* AuCuY in P-6m2, 197Au Mössbauer spectroscopy: r2SCAN quadrupole splitting (Au) 3.46 mm/s, field gradient Vzz (Au) 32.6 ×10²¹ V/m², field gradient's asymmetry (Au) 0.00
* Al3PdIr2Zr3 in P-62m, 193Ir Mössbauer spectroscopy: r2SCAN quadrupole splitting (Ir) 6.89 mm/s, field gradient Vzz (Ir) 44.7 ×10²¹ V/m², field gradient's asymmetry (Ir) 0.00
* Zn2IrBaGe in P4/mmm, 193Ir Mössbauer spectroscopy: r2SCAN quadrupole splitting (Ir) 0.76 mm/s, field gradient Vzz (Ir) 4.90 ×10²¹ V/m², field gradient's asymmetry (Ir) 0.00
* Ir2Rh5Co in I4/mmm, 193Ir Mössbauer spectroscopy: r2SCAN quadrupole splitting (Ir) -0.05 mm/s, field gradient Vzz (Ir) -0.31 ×10²¹ V/m², field gradient's asymmetry (Ir) 0.44